Calculated properties

oxygen vacancy in amorphous mixed Ga–Zn oxide, metal ratio Ga:Zn = 1:1 (162-atom sample no. 3) was studied in DD-PBE0 (remark: a learned potential made the glass; not checked against measurements), where its energy of the conduction band minimum relative to the (+2/0) transition level, between each charge state's most favourable site equals 0.69 eV.

Within optB88-vdW//rev-vdW-DF2, Ti(CH3)2Cp adsorbed on N/Ti-terminated TiN(100) (remark: the same calculation in rev-vdW-DF2 missed its lab check) is found to have a formation energy relative to Ti(s), CH<sub>4</sub>(g) and H<sub>2</sub>(g) of 4.42 eV.

Within CCSD(T)//ωB97X-D3(BJ), the gas-phase dissociative ionization e⁻ + As(OEt)2 → As(OEt)⁺ + OEt + 2 e⁻ (remark: not checked against measurements; a structure keeps a stray imaginary mode) is found to have a 0 K thermochemical threshold energy of 10.91 eV.

Within HSE06-D3(BJ)//r²SCAN+rVV10, the etch step Cl2(g) → Cl (on the site's neighbour Si) + Cl (on the site's own Si), with the surface's Si-Si (the named bond) parted (the first reaction of Cl2 near the Si-Si dimer bond of (*O)(*Si)(*SiCl)SiCl; O inserted in one of its back bonds) on chlorine-passivated Si(100)-2×1 surface with one chlorine atom on each dimer atom (1.18 nm² cell) (remark: r2SCAN+rVV10 missed its lab check on barriers; another bond may react more easily) is found to have an intrinsic activation barrier (referenced to the adsorbed reactants) of 0.77 eV, an energy of the transition state with respect to the infinitely separated reactants of 0.56 eV, a reverse barrier height of 2.84 eV and an E<sub>a</sub>,overall (largest value of later-state energy minus earlier-state energy) of 0.77 eV.

Within transition-state theory on HSE06-D3(BJ)//r²SCAN+rVV10, bis(ethylcyclopentadienyl)ruthenium adsorbed on amorphous HfO<sub>2</sub> with 6.7 OH per 100 Å² of surface (1.19 nm² cell) (remark: not checked against measurements; crowded by its periodic images; one patch of a glass that a learned potential made) is found to have an Arrhenius E<sub>des</sub> for intact molecular desorption at 250 °C of 1.54 eV, a common logarithm of k<sub>des</sub> in s⁻¹ for the molecularly adsorbed species leaving intact at 150 °C of -0.7, a common logarithm of k<sub>des</sub> in s⁻¹ for the molecularly adsorbed species leaving intact at 250 °C of 2.8, a common logarithm of k<sub>des</sub> in s⁻¹ for the molecularly adsorbed species leaving intact at 350 °C of 5.2 and a common logarithm of k<sub>des</sub> in s⁻¹ for the molecularly adsorbed species leaving intact at 450 °C of 6.8.

An O atom (bonded to 3 In; 3.89 Å from the defect) at an O vacancy holding two H (charge +2; as one H on metal and a hydroxyl; the missing O was bonded to 4 In; nearest metals In at 2.1 Å, In at 2.5 Å, In at 2.8 Å, In at 2.9 Å and In at 3.5 Å) in am-In<sub>2</sub>O<sub>3</sub> was studied in LAK on r²SCAN geometries (remark: such values missed their lab check; a learned potential made the glass), where its ¹⁷O quadrupole coupling constant (C_Q) equals 3.81 MHz.

Within r²SCAN+rVV10, (1,3-cyclohexadiene)(p-cymene)ruthenium adsorbed on a full inhibitor layer of bis(dimethylamino)dimethylsilane (bound by SiMe2(NMe2)2 → SiC6H17N2* + ½ H2; 1.9 per nm²) on Ru (0001), bare (1.57 nm² cell) is found to have a minimum interatomic distance between H of the adsorbed molecule and N of the inhibitor layer of 2.56 Å, a precursor Ru height above the top non-hydrogen atom of the undisturbed layer of 1.9 Å and a net Bader charge on the adsorbed molecule of 0.00 e.

Within RPBE, diffusion of the Zr<sub>Co</sub>-V<sub>Co</sub> complex in CaF2-type CoSi<sub>2</sub> (path: the lowest for long-range travel) (remark: a rival form or path lies close; not checked against measurements) is found to have a migration volume (positive if pressure raises the barrier) of 2.3 Å3, a rate of change of the diffusion barrier with equibiaxial tensile strain in the (001) plane, lowest value over orientations of -76 meV/%, a biaxial strain sensitivity of the activation energy for migration, (001) plane, tension positive, signed maximum over orientations of 44 meV/%, a minimum strain derivative of the migration barrier over orientations, uniaxial stress along [100] (tensile strain positive) of -44 meV/% and a max. dE_m/dε over orientations (uniaxial stress ∥ [100], tensile ε > 0) of 30 meV/%.

Within ωB97X-D3(BJ), gaseous SnMe2(iPr)⁺ (singlet, cation of: isopropyldimethyltin) is found to have a zero-point vibrational energy of 4.517 eV.

beryllium- and zirconium-codoped wurtzite AlN, with 4.17% and 4.17% of cation sites occupied, respectively (stress-free, one quasi-random Al44Be2Zr2N48 cell) was studied in DFT (PBEsol), where its piezoelectrically stiffened longitudinal sound velocity along the c axis equals 10.25 km/s.

AlEt3 adsorbed on bare α-Al2O3(0001) (coverage 0.73 per nm², intact) was studied in r²SCAN+rVV10 (remark: not checked against measurements; counts from the monomer, though the vapour can be largely dimers; at best metastable, as a reacted form is lower in r2SCAN+rVV10), where its ΔE<sub>ads</sub> (negative means binding) equals -2.98 eV.

the aqueous cleavage of the Ti-N bond of Ti(NH2)3-NHTi(NH2)3 (a cluster model of a nitrogen-rich nitride of Ti) by acid hydrolysis with H3O⁺ (3 further explicit waters, etchant at 1 mol/L, hydrolysis) was studied in ωB97M-V/SMD//B3LYP-D4 (remark: this method missed its lab check; the metal has fewer neighbors than in many solids, so may react far more easily than its film; the metal may hold too few waters; ωB97M-V's barriers on metals are below measured ones; forms with a further bridge, which can be much lower, were left out), where its gas-phase electronic energy term in the Gibbs free energy barrier ΔG‡ at 25 °C equals -22.5 kJ mol⁻¹, its continuum solvation contribution to the Gibbs energy of activation at 25 °C equals 74.2 kJ mol⁻¹, its zero-point vibrational energy (ZPVE) contribution to the Gibbs energy of activation at 25 °C equals -4.5 kJ mol⁻¹, its thermal enthalpy term ΔH‡_therm of the Gibbs energy of activation at 25 °C equals -1.9 kJ mol⁻¹ and its activation entropy term −TΔS‡ at 25 °C equals 4.9 kJ mol⁻¹.

Within rev-vdW-DF2, CH<sub>3</sub> adsorbed on the Rh(111) surface with 7.9 preadsorbed CH<sub>3</sub> per nm² (1.01 nm² cell) (remark: this method missed its lab check on clean surfaces; the layer rearranges into a higher form than its reference, and a lower one may exist; the search may have missed a lower arrangement of the layer) is found to have a binding energy to the surface (negative if bound) of -1.18 eV and a weakening of adsorption relative to the clean surface (positive if weaker) of 0.95 eV.

one Ti atom on free-standing monolayer 1H-WSe2 with O in place of one Se of the upper face (where it lands from above, in a periodic sheet of 81 atoms) was studied in r²SCAN+rVV10, where its E<sub>HOMO</sub> vs. vacuum level on the side with the atom equals -4.14 eV and its LUMO energy relative to the vacuum level on the atom's side equals -3.61 eV.

Within rev-vdW-DF2//r²SCAN+rVV10, the reaction HF(g) → HF(surface, split or whole) on fluorinated wurtzite ZnO(0001), with 5.6 bridging F per nm², after adsorbing 5.5 HF per nm² (1.08 nm² cell) (remark: not checked against measurements; a rebuilt layer, which a real surface needn't reach; the polar slab has an unscreened field) is found to have a mean reaction energy between zero coverage and this coverage of -1.36 eV and an interval-averaged reaction energy (coverage from 3.7/nm² to the current coverage) of -1.49 eV.

Within DFT (r2SCAN), Ti substituting for Si at the coincidence interface of C54 TiSi2(001) with Si-terminated 3C-SiC(111) (one antisite atom per 0.59 nm², matched at 3:7 surface cells, rotated by 10.7°, SiC strained by 1.6% and 1%, with a the shortest axis and c the longest) (remark: this method missed its lab check; an idealized interface, with no sites tried inside the SiC) is found to have an antisite-induced change in W<sub>sep</sub> per atom, Rice–Wang thermodynamic model, antisite on the TiSi<sub>2</sub> fracture surface (negative if embrittling) of 0.46 eV and a work-of-separation change per unit area with the antisite atom on the TiSi<sub>2</sub> fracture surface of 0.12 J m⁻².